Computed values

An H atom (neighbours Ga at 1.56 Å (which has 3 O); nearest O at 2.53 and 2.67 Å) at an O vacancy with one H 2.7 Å away (charge -1; as H on metal; the missing O was bonded to 1 Ga and 2 Zn; the metals nearest to the vacant site are Ga at 1.4 Å, Zn at 1.8 Å, Ga at 2.9 Å, Zn at 3.4 Å and Ga at 3.7 Å) in low-density amorphous InGaZnO$_{4}$ (5.53 g/cm³) was studied in HSE06 on r2SCAN geometries (remark: such values missed their lab check, which had only other elements; a learned potential made the glass; metals trap two of the electrons, and in HSE06 such forms are almost never as stable as charge +1), where its C_Q(²H) equals 0.075 MHz and its asymmetry parameter η of the electric field gradient tensor equals 0.13. An H atom (neighbours In at 1.80 Å (which has 4 O), In at 2.02 Å (5 O); nearest O at 2.62 and 2.74 Å) at interstitial H (charge -1; as H on metal; nearest metals In at 1.8 Å, In at 2.0 Å, Ga at 3.1 Å, Ga at 3.5 Å and Ga at 3.7 Å) in amorphous oxide of In and Ga in the atomic ratio 1:1 was studied in LAK on r2SCAN geometries (remark: such values missed their lab check, which had only other elements; a learned potential made the glass; usually not the lowest form at this charge), where its C_Q(²H) equals 0.079 MHz and its asymmetry parameter η of the electric field gradient tensor equals 0.03. An H atom (neighbours Zn at 1.72 Å (which has 3 O), Zn at 1.83 Å (3 O), Ga at 2.08 Å (4 O); nearest O at 2.46 and 2.65 Å) at an O vacancy holding one H (charge +1; as H on metal; the missing O was bonded to 1 Ga and 3 Zn; nearest metals Zn at 1.9 Å, Zn at 1.9 Å, Ga at 2.0 Å, Zn at 2.4 Å and Zn at 3.7 Å) in amorphous Ga-Zn oxide (Ga:Zn = 1:1) was studied in LAK on r2SCAN geometries (remark: such values missed their lab check, which had only other elements; a learned potential made the glass), where its C_Q(²H) equals 0.053 MHz and its asymmetry parameter η of the electric field gradient tensor equals 0.43. An H atom (of a hydroxyl; nearest O at 0.978 and 1.95 Å; its O has In at 2.09 Å (which has 6 O), Ga at 2.15 Å (5 O), In at 2.29 Å (6 O)) at interstitial H (charge +1; as a hydroxyl; nearest metals Ga at 2.5 Å, In at 2.6 Å, Ga at 2.7 Å, In at 2.9 Å and Ga at 2.9 Å) in a-In–Ga–Zn–O with cation ratio In:Ga:Zn = 2:3:1 was studied in r2SCAN (remark: such values missed their lab check, which had only other elements; a learned potential made the glass), where its C_Q(²H) equals 0.253 MHz and its asymmetry parameter η of the electric field gradient tensor equals 0.03. An H atom (of a hydroxyl; nearest O at 0.973 and 2.18 Å; its O has Ga at 1.96 Å (which has 4 O), In at 2.17 Å (6 O)) at interstitial H (charge -1; as a hydroxyl; nearest metals Ga at 2.5 Å, In at 2.6 Å, Zn at 2.6 Å, Zn at 3.0 Å and In at 3.1 Å) in amorphous In-Ga-Zn oxide (In:Ga:Zn = 3:2:1) was studied in HSE06 on r2SCAN geometries (remark: such values missed their lab check, which had only other elements; a learned potential made the glass; it may ionize in a larger cell; metals trap two of the electrons, and in HSE06 such forms are almost never as stable as charge +1; includes a lasting rearrangement of the glass), where its C_Q(²H) equals 0.281 MHz and its asymmetry parameter η of the electric field gradient tensor equals 0.05. Within HSE06 on r2SCAN geometries, an H atom (of a hydroxyl; nearest O at 0.999 and 1.71 Å; its O has Zn at 2.01 Å (which has 4 O), Zn at 2.06 Å (4 O), In at 2.17 Å (5 O)) at an O vacancy holding two H (charge +2; as one H on metal and a hydroxyl; the missing O was bonded to 4 Zn; nearest metals Zn at 1.9 Å, Zn at 2.0 Å, Zn at 2.2 Å, Zn at 2.4 Å and Zn at 2.7 Å) in amorphous oxide of In and Zn in the atomic ratio 1:5 (remark: such values missed their lab check, which had only other elements; a learned potential made the glass) is found to have a C_Q(²H) of 0.195 MHz and an asymmetry parameter η of the electric field gradient tensor of 0.04. An H atom (of a hydroxyl; nearest O at 1.005 and 1.61 Å; its O has In at 2.15 Å (which has 6 O), In at 2.16 Å (5 O)) at interstitial H (charge +1; as a hydroxyl; nearest metals Zn at 2.2 Å, In at 2.5 Å, In at 2.7 Å, Zn at 2.8 Å and Zn at 2.9 Å) in amorphous oxide of In and Zn in the atomic ratio 1:2 was studied in HSE06 on r2SCAN geometries (remark: such values missed their lab check, which had only other elements; a learned potential made the glass), where its C_Q(²H) equals 0.178 MHz and its asymmetry parameter η of the electric field gradient tensor equals 0.15. An H atom (neighbours In at 1.81 Å (which has 5 O), Zn at 1.82 Å (3 O); nearest O at 2.45 and 2.52 Å) at an O vacancy with one H 2.2 Å away (charge -1; as H on metal; the missing O was bonded to 2 In and 1 Zn; the metals nearest to the vacant site are In at 1.6 Å, Zn at 1.7 Å, In at 2.4 Å, Ga at 3.3 Å and In at 3.5 Å) in a-In–Ga–Zn–O with cation ratio In:Ga:Zn = 3:1:1 was studied in r2SCAN (remark: such values missed their lab check, which had only other elements; a learned potential made the glass; it may ionize in a larger cell; metals trap two of the electrons, and in HSE06 such forms are almost never as stable as charge +1), where its C_Q(²H) equals 0.041 MHz and its asymmetry parameter η of the electric field gradient tensor equals 0.64. Within LAK on r2SCAN geometries, an H atom (neighbours In at 1.82 Å (which has 5 O), In at 1.94 Å (5 O); nearest O at 2.36 and 2.54 Å) at interstitial H (charge -1; as H on metal; nearest metals In at 1.8 Å, In at 1.9 Å, Ga at 2.8 Å, In at 3.1 Å and In at 3.4 Å) in amorphous oxide of In and Ga in the atomic ratio 3:1 (remark: such values missed their lab check, which had only other elements; a learned potential made the glass; usually not the lowest form at this charge) is found to have a C_Q(²H) of 0.079 MHz and an asymmetry parameter η of the electric field gradient tensor of 0.07. Within HSE06 on r2SCAN geometries, an H atom (neighbours Ga at 1.58 Å (which has 4 O); nearest O at 2.64 and 2.66 Å) at an O vacancy holding one H (charge +1; as H on metal; the missing O was bonded to 3 Ga; nearest metals Ga at 1.9 Å, Ga at 2.3 Å, Ga at 2.7 Å, Ga at 2.9 Å and Ga at 2.9 Å) in amorphous oxide of In and Ga in the atomic ratio 1:2 (remark: such values missed their lab check, which had only other elements; a learned potential made the glass) is found to have a C_Q(²H) of 0.072 MHz and an asymmetry parameter η of the electric field gradient tensor of 0.09. Within r2SCAN, an H atom (neighbours Ga at 1.61 Å (which has 3 O), Zn at 1.76 Å (3 O); nearest O at 2.78 and 2.82 Å) at an O vacancy holding one H (charge +1; as H on metal; the missing O was bonded to 1 Ga and 3 Zn; nearest metals Ga at 1.8 Å, Zn at 2.1 Å, Zn at 2.6 Å, Zn at 2.8 Å and Ga at 3.2 Å) in amorphous oxide of Ga and Zn in the atomic ratio 1:5 (remark: such values missed their lab check, which had only other elements; a learned potential made the glass) is found to have a C_Q(²H) of 0.075 MHz and an asymmetry parameter η of the electric field gradient tensor of 0.26. An H atom (neighbours In at 1.90 Å (which has 5 O), In at 2.29 Å (5 O), In at 2.33 Å (5 O); nearest O at 2.61 and 2.62 Å) at an O vacancy holding one H (charge +1; as H on metal; the missing O was bonded to 4 In; nearest metals In at 2.2 Å, In at 2.2 Å, In at 2.4 Å, In at 2.6 Å and In at 3.6 Å) in amorphous oxide of In and Ga in the atomic ratio 2:1 was studied in LAK on r2SCAN geometries (remark: such values missed their lab check, which had only other elements; a learned potential made the glass), where its C_Q(²H) equals 0.033 MHz and its asymmetry parameter η of the electric field gradient tensor equals 0.62. An H atom (of a hydroxyl; nearest O at 0.987 and 1.68 Å; its O has Ga at 1.84 Å (which has 4 O), In at 2.10 Å (6 O)) at interstitial H (charge -1; as a hydroxyl; nearest metals Ga at 2.2 Å, In at 2.6 Å, Ga at 2.8 Å, Ga at 2.8 Å and Ga at 3.1 Å) in amorphous oxide of In and Ga in the atomic ratio 1:5 was studied in r2SCAN (remark: such values missed their lab check, which had only other elements; a learned potential made the glass; metals trap two of the electrons, and in HSE06 such forms are almost never as stable as charge +1; includes a lasting rearrangement of the glass), where its C_Q(²H) equals 0.220 MHz and its asymmetry parameter η of the electric field gradient tensor equals 0.10. An H atom (neighbours Ga at 1.67 Å (which has 4 O), Ga at 1.72 Å (4 O); nearest O at 2.45 and 2.56 Å) at an O vacancy holding one H (charge +1; as H on metal; the missing O was bonded to 3 Ga; nearest metals Ga at 1.7 Å, Ga at 2.1 Å, Ga at 2.3 Å, Ga at 3.3 Å and Ga at 3.3 Å) in amorphous Ga$_{2}$O$_{3}$ was studied in r2SCAN (remark: such values missed their lab check, which had only other elements; a learned potential made the glass), where its C_Q(²H) equals 0.084 MHz and its asymmetry parameter η of the electric field gradient tensor equals 0.22. An H atom (neighbours Ga at 1.58 Å (which has 3 O), Ga at 2.11 Å (4 O); nearest O at 2.52 and 2.59 Å) at an O vacancy holding one H (charge +1; as H on metal; the missing O was bonded to 2 Ga and 1 Zn; nearest metals Ga at 1.7 Å, Ga at 2.2 Å, Zn at 2.7 Å, Ga at 2.9 Å and Ga at 3.5 Å) in a-In–Ga–Zn–O with cation ratio In:Ga:Zn = 1:4:1 was studied in HSE06 on r2SCAN geometries (remark: such values missed their lab check, which had only other elements; a learned potential made the glass), where its C_Q(²H) equals 0.081 MHz and its asymmetry parameter η of the electric field gradient tensor equals 0.10. Within HSE06 on r2SCAN geometries, an H atom (of a hydroxyl; nearest O at 1.003 and 1.59 Å; its O has Ga at 1.99 Å (which has 5 O), Zn at 2.25 Å (4 O), In at 2.28 Å (6 O)) at interstitial H (charge +1; as a hydroxyl; nearest metals Zn at 2.3 Å, In at 2.4 Å, Ga at 2.6 Å, In at 2.6 Å and Ga at 2.8 Å) in a-In–Ga–Zn–O with cation ratio In:Ga:Zn = 1:2:1 (remark: such values missed their lab check, which had only other elements; a learned potential made the glass) is found to have a C_Q(²H) of 0.181 MHz and an asymmetry parameter η of the electric field gradient tensor of 0.04. An H atom (neighbours Zn at 1.66 Å (which has 3 O), Zn at 1.69 Å (3 O); nearest O at 2.62 and 2.68 Å) at an O vacancy holding two H (charge 0; as two H on metals; the missing O was bonded to 1 Ga and 3 Zn; nearest metals Ga at 1.7 Å, Zn at 2.2 Å, Zn at 2.4 Å, Zn at 2.5 Å and Zn at 3.3 Å) in amorphous oxide of Ga and Zn in the atomic ratio 1:2 was studied in LAK on r2SCAN geometries (remark: such values missed their lab check, which had only other elements; a learned potential made the glass; includes a lasting rearrangement of the glass), where its C_Q(²H) equals -0.045 MHz and its asymmetry parameter η of the electric field gradient tensor equals 0.79. Within r2SCAN, an H atom (of a hydroxyl; nearest O at 0.990 and 1.75 Å; its O has Ga at 1.87 Å (which has 4 O), Ga at 1.94 Å (5 O)) at interstitial H (charge +1; as a hydroxyl; nearest metals Zn at 2.3 Å, Ga at 2.4 Å, Zn at 2.5 Å, Ga at 2.6 Å and Zn at 3.1 Å) in a-In–Ga–Zn–O with cation ratio In:Ga:Zn = 1:1:4 (remark: such values missed their lab check, which had only other elements; a learned potential made the glass; includes a lasting rearrangement of the glass) is found to have a C_Q(²H) of 0.214 MHz and an asymmetry parameter η of the electric field gradient tensor of 0.08. An H atom (of a hydroxyl; nearest O at 1.005 and 1.56 Å; its O has Zn at 1.91 Å (which has 5 O), In at 2.10 Å (5 O)) at interstitial H (charge -1; as a hydroxyl; nearest metals Zn at 2.3 Å, Zn at 2.6 Å, In at 2.7 Å, In at 2.7 Å and In at 3.0 Å) in amorphous oxide of In and Zn in the atomic ratio 5:1 was studied in r2SCAN (remark: such values missed their lab check, which had only other elements; a learned potential made the glass; it may ionize in a larger cell; metals trap two of the electrons, and in HSE06 such forms are almost never as stable as charge +1; includes a lasting rearrangement of the glass), where its C_Q(²H) equals 0.175 MHz and its asymmetry parameter η of the electric field gradient tensor equals 0.12. Within LAK on r2SCAN geometries, an H atom (neighbours Zn at 1.54 Å (which has 3 O), Ga at 1.83 Å (4 O); nearest O at 2.22 and 2.55 Å) at an O vacancy with one H 3.3 Å away (charge -1; as H on metal; the missing O was bonded to 2 Ga and 1 Zn; the metals nearest to the vacant site are Ga at 1.6 Å, In at 2.0 Å, Ga at 2.2 Å, Zn at 3.3 Å and In at 3.7 Å) in a-In–Ga–Zn–O with cation ratio In:Ga:Zn = 10:1:1 (remark: such values missed their lab check, which had only other elements; a learned potential made the glass; it may ionize in a larger cell; metals trap two of the electrons, and in HSE06 such forms are almost never as stable as charge +1; includes a lasting rearrangement of the glass) is found to have a C_Q(²H) of 0.087 MHz and an asymmetry parameter η of the electric field gradient tensor of 0.28. An H atom (of a hydroxyl; nearest O at 0.981 and 1.82 Å; its O has Ga at 1.83 Å (which has 4 O), Zn at 1.92 Å (4 O)) at interstitial H (charge +1; as a hydroxyl; nearest metals Ga at 2.4 Å, Zn at 2.6 Å, Ga at 2.7 Å, Ga at 2.9 Å and Zn at 3.0 Å) in a-In–Ga–Zn–O with cation ratio In:Ga:Zn = 1:3:2 was studied in r2SCAN (remark: such values missed their lab check, which had only other elements; a learned potential made the glass), where its C_Q(²H) equals 0.241 MHz and its asymmetry parameter η of the electric field gradient tensor equals 0.09. Within LAK on r2SCAN geometries, an H atom (of a hydroxyl; nearest O at 0.983 and 1.79 Å; its O has In at 2.06 Å (which has 6 O), In at 2.42 Å (5 O)) at interstitial H (charge +1; as a hydroxyl; nearest metals Ga at 2.4 Å, In at 2.6 Å, Zn at 2.9 Å, In at 3.1 Å and In at 3.2 Å) in amorphous In-Ga-Zn oxide (In:Ga:Zn = 5:1:6) (remark: such values missed their lab check, which had only other elements; a learned potential made the glass) is found to have a C_Q(²H) of 0.234 MHz and an asymmetry parameter η of the electric field gradient tensor of 0.08. An H atom (of a hydroxyl; nearest O at 0.975 and 2.12 Å; its O has In at 2.13 Å (which has 6 O), In at 2.24 Å (6 O)) at interstitial H (charge +1; as a hydroxyl; nearest metals In at 2.6 Å, In at 2.6 Å, In at 2.8 Å, Zn at 2.9 Å and Zn at 3.1 Å) in amorphous In-Zn oxide (In:Zn = 1:1) was studied in r2SCAN (remark: such values missed their lab check, which had only other elements; a learned potential made the glass), where its C_Q(²H) equals 0.269 MHz and its asymmetry parameter η of the electric field gradient tensor equals 0.04. Within LAK on r2SCAN geometries, an H atom (of a hydroxyl; nearest O at 0.971 and 2.17 Å; its O has Zn at 1.94 Å (which has 4 O), Zn at 2.08 Å (4 O)) at an O vacancy holding two H (charge +2; as one H on metal and a hydroxyl; the missing O was bonded to 4 In; nearest metals In at 2.2 Å, In at 2.2 Å, In at 2.5 Å, Zn at 3.0 Å and In at 3.1 Å) in a-In–Ga–Zn–O with cation ratio In:Ga:Zn = 2:1:3 (remark: such values missed their lab check, which had only other elements; a learned potential made the glass; includes a lasting rearrangement of the glass) is found to have a C_Q(²H) of 0.282 MHz and an asymmetry parameter η of the electric field gradient tensor of 0.04. An H atom (neighbours Ga at 1.63 Å (which has 4 O), In at 1.94 Å (5 O), Zn at 2.20 Å (3 O); nearest O at 2.39 and 2.39 Å) at an O vacancy holding one H (charge -1; as H on metal; the missing O was bonded to 1 In, 1 Ga and 2 Zn; nearest metals Zn at 1.6 Å, Zn at 1.8 Å, Ga at 2.2 Å, In at 2.3 Å and Zn at 2.6 Å) in a-In–Ga–Zn–O with cation ratio In:Ga:Zn = 1:3:6 was studied in LAK on r2SCAN geometries (remark: such values missed their lab check, which had only other elements; a learned potential made the glass; it may ionize in a larger cell; metals trap two of the electrons, and in HSE06 such forms are almost never as stable as charge +1), where its C_Q(²H) equals 0.059 MHz and its asymmetry parameter η of the electric field gradient tensor equals 0.67. An H atom (neighbours Ga at 1.53 Å (which has 4 O); nearest O at 2.48 and 2.79 Å) at an O vacancy holding two H (charge 0; as two H on metals; the missing O was bonded to 3 Ga; nearest metals Ga at 1.9 Å, Ga at 2.1 Å, Ga at 2.6 Å, Ga at 3.0 Å and Ga at 3.4 Å) in amorphous oxide of Ga and Zn in the atomic ratio 5:1 was studied in LAK on r2SCAN geometries (remark: such values missed their lab check, which had only other elements; a learned potential made the glass), where its C_Q(²H) equals 0.085 MHz and its asymmetry parameter η of the electric field gradient tensor equals 0.02. Within r2SCAN, an H atom (neighbours Zn at 1.63 Å (which has 3 O), In at 1.88 Å (5 O); nearest O at 2.56 and 2.63 Å) at an O vacancy holding one H (charge +1; as H on metal; the missing O was bonded to 3 In and 1 Zn; nearest metals In at 1.8 Å, Zn at 2.0 Å, In at 2.2 Å, Ga at 3.5 Å and Zn at 3.7 Å) in amorphous In-Ga-Zn oxide (In:Ga:Zn = 2:1:2) (remark: such values missed their lab check, which had only other elements; a learned potential made the glass; includes a lasting rearrangement of the glass) is found to have a C_Q(²H) of 0.082 MHz and an asymmetry parameter η of the electric field gradient tensor of 0.23.